Computed values

formula, symmetry, system, functional, remark, result
Ga3Al2P5, C2, "(100) surface, 4.3 Å film", HISS, -, theoretical min. direct gap 1.672 eV
Mn2SnF6, P-31m, "(11-20) facet, 5.5 Å film", HSE06, -, electron affinity χ 2.1 eV
RuCo2PtAl4, -, "thin (11-20)-oriented layer, about 8 Å thick ({110} on the underlying cubic axes), with Si for the outermost Al", GGA-PBEsol, -, work function Φ 5.1 eV
Ir3Pt, I4/mmm, "(100) surface, 7.7 Å film", vdW-DF2, -, N(E) within ~0.2 eV of EF 1.449 states/eV per atom
InGeO3, P-31m, -, GGA-PBEsol, without LO-TO splitting, highest-frequency Γ mode without LO–TO splitting 740 cm-1
SrCa7, Fm-3m, "La replacing Sr (La_Sr), 1 in 4", HSEsol, -, N(E) within ~0.4 eV of EF 0.969 states/eV per atom
Pb3Sn2SeTe4, I4/mmm, -, r²SCAN, -, theoretical min. direct gap 0.234 eV
Ti2AlN MAX phase, -, "Li replacing Al (Li_Al), 1 in 8", r2SCAN+SOC, -, N(E) within ~0.4 eV of EF 0.467 states/eV per atom
Cu8Sn, I4/mmm, -, EV93, doubtful, N(E) within ~0.2 eV of EF 0.275 states/eV per atom
Sr2CoZnO2Se2, Cm, "S replacing O (S_O) (next to 1 Zn), 1 in 8", GAM, doubtful: it includes the strain energy of another functional's geometry, substitution energy E_sub 2.0 eV
Pd2Au6Al, -, "thin (100)-oriented layer, about 14 Å thick (on the ordered crystal's own axes), with Cu for the outermost Au", HSE06, -, work function Φ 4.7 eV
H4MnPO5F, P-1, "neutral vacant H site (Va_H) (site 2 of 4), 24-atom cell", rVV10, -, total spin magnetic moment of the cell 9 μB; maximum local spin moment 4.303 μB
TlInSe, -, "(100) film, about 11 Å thick (on the ordered crystal's own axes), with Cs for the outermost Tl", LDA, -, electron affinity χ 2.1 eV
Cs2Li3At5, C2/m, "(010) facet, 9.6 Å film", HSE06, -, ionization potential 6.0 eV
Sb3AsSe6, P2_1/m, "two-dimensional crystal, 2 layers", vdW-DF2, -, ionization potential 5.1 eV
Sr2Pd2Ga, C2/c, "(010) facet, 11.9 Å film", GGA-PBEsol, -, specific surface energy 0.9 J m-2
TiFeP, P-62m, "(10-10) facet, 5.1 Å film", optB86b-vdW+SOC, -, N(E) within ~0.2 eV of EF 1.107 states/eV per atom; maximum local spin moment 1.926 μB; maximum absolute site-resolved orbital moment m_orb 0.081 μB
Pd2AuAgSn4, P-3m1, "neutral C interstitial (C_i), 32-atom cell", GGA-PBEsol, -, N(E) within ~0.4 eV of EF 0.379 states/eV per atom
pyrite IrO2, -, "Cd replacing Ir (Cd_Ir), 12.5% Cd", r²SCAN, -, cell parameter a 4.933 Å; avg. dopant–NN distance (6 neighbors) 2.205 Å; relative change in volume per atom 3.210 %
La2PbTiO6, R3, -, GGA-PBEsol, -, theoretical widest band gap in the vicinity of the Fermi level 2.416 eV; theoretical occupied-unoccupied gap 2.416 eV
wurtsalt ZnZrN2, P3m1, "(11-20) surface, 8.2 Å film", HSE06, -, theoretical min. direct gap 3.208 eV
Lu5Si3, P6_3/mcm, "As replacing Si (As_Si), 8.33% As", HSE06, -, N(E) within ~0.4 eV of EF 0.392 states/eV per atom
Fe5Co3B8, Pmm2, "C replacing B (C_B) (site 6 of 8), 6.25% C", GGA-PBEsol, -, N(E) within ~0.4 eV of EF 0.707 states/eV per atom; spin polarization near the Fermi level -26.64 %; total spin magnetic moment of the cell 7.723 μB; maximum local spin moment 1.239 μB
MgCuP, P63/mmc, "Au substituting for Mg, 1 in 24", r2SCAN+SOC, -, N(E) within ~0.4 eV of EF 0.090 states/eV per atom
Ca2InGaN2, P4mm, "neutral Ga vacancy, 24-atom cell", HISS, -, N(E) within ~0.4 eV of EF 0.196 states/eV per atom
MoPd6Zn, P4/mmm, "neutral vacant Mo site (Va_Mo), 32-atom cell", r²SCAN, -, average outward displacement of the defect's nearest neighbors 0.019 Å; max. displacement of host atoms 0.056 Å
BaSrSn2Se4, P2/m, "Ag replacing Sn (Ag_Sn) (site 1 of 2), 1 in 8", DD-r2SCANH, -, theoretical occupied-unoccupied gap 0.000 eV
Mg3CdSn2O8, Imm2, "neutral Cd-on-Mg antisite (Cd_Mg) (6-fold site), 28-atom cell, from the pure elements", HSE06, -, formation energy 3.9 eV
Y4Ag3Zn, P4/mmm, "(110) facet, 12.6 Å film", r²SCAN, -, work function Φ 3.4 eV
Ca4SnP, P4/mmm, "neutral vacant P site (Va_P), 24-atom cell", r²SCAN, -, N(E) within ~0.4 eV of EF 0.419 states/eV per atom
Ni3Al2, Fdd2, "Co replacing Ni (Co_Ni) (site 1 of 2), 1 in 18", LDA, doubtful: it includes the strain energy of another functional's geometry, substitution energy E_sub 0.5 eV
La7Ni16, Fmm2, "Pt replacing Ni (Pt_Ni) (6-fold site), 1 in 32", MS-PBEl, doubtful: it includes the strain energy of another functional's geometry, substitution energy E_sub -1.4 eV